DFT results

When MgCp2 adsorbed on amorphous Si3N4 with 4.3 NH2 and 4.3 NH per nm² (not dissociated, surface concentration 0.86E14 cm-2) is calculated with r²SCAN+rVV10 (remark: partly dissociated, with a bond stretched by over 18%; one small patch, and a learned potential made the glass; the surface is metastable, as it has a lower form), the shortest bond from adsorbate Mg to surface N is 2.18 Å, the largest Mg-C bond length change upon adsorption is 1.380 Å and the maximum change in C–C bond length upon adsorption is -0.018 Å.